## Li7Ho8CuO16 (space group Pm)
DFT-r2SCAN results
remark: 4f moments left out
magnetic moment per atom: 0.00 μ_B/atom

## TiCoNi13Zn8GaAl6 (space group Amm2)
DFT-r2SCAN results
remark: the magnetic order is undecided
magnetic moment per atom: 0.07 μ_B/atom

## delafossite CuAlO2 (space group R-3m)
r2SCAN+rVV10 results
magnetic moment per atom: 0.00 μ_B/atom

## GaTi2VO8 (space group P2/c)
r2SCAN+rVV10 results
magnetic moment per atom: 0.00 μ_B/atom

## Sc3MgB4F (space group P3m1)
DFT-r2SCAN results
remark: the magnetic order is undecided
magnetic moment per atom: 0.02 μ_B/atom

## Zn2P3N6 (space group I-43m)
DFT-r2SCAN results
magnetic moment per atom: 0.00 μ_B/atom

## β-GaS
rev-vdW-DF2 results
magnetic moment per atom: 0.00 μ_B/atom

## NaMnW2O8 (space group P-1)
DFT-r2SCAN results
magnetic moment per atom: 0.00 μ_B/atom

## Y2Ta3Ge4 (space group P21/c)
DFT-r2SCAN results
magnetic moment per atom: 0.00 μ_B/atom

## Li2ZnSnS3 (space group R3m)
DFT-r2SCAN results
magnetic moment per atom: 0.00 μ_B/atom

## InAlCl4 (space group Pnma)
DFT-r2SCAN results
magnetic moment per atom: 0.00 μ_B/atom

## w-BN (space group P63mc)
DFT-r2SCAN results
magnetic moment per atom: 0.00 μ_B/atom